DFT results

With r2SCAN+rVV10, we obtain for Ba2RhIrSi2 [P-4m2] a logarithmic volume derivative of the magnetic moment of -2.42 and an inverse volume compressibility of 26.6 GPa.
Calculations on Ti2V4Ga3N3 [C2/c] with r²SCAN yield a logarithmic volume derivative of the magnetic moment of 5.73 and an inverse volume compressibility of 152 GPa.
With r²SCAN, we obtain for MnNi3Ga2 [P-3m1] a logarithmic volume derivative of the magnetic moment of 0.50 and an inverse volume compressibility of 168 GPa.
With r²SCAN, we obtain for La2MnAl3 [R-3m] a logarithmic volume derivative of the magnetic moment of 0.48 and an inverse volume compressibility of 64.7 GPa.